* a single Zn adatom at an A step (with a square microfacet) of Os(0001): r²SCAN+rVV10 (remark: this method missed its lab check on barriers) hop barrier on the terrace at the top of the step 0.101 eV, ledge diffusion barrier, hopping at the foot of the step 0.600 eV, activation energy for hopping down over the step edge, starting at the upper edge 0.044 eV, Ehrlich–Schwoebel barrier for hopping (step-descent saddle energy minus terrace saddle energy) -0.011 eV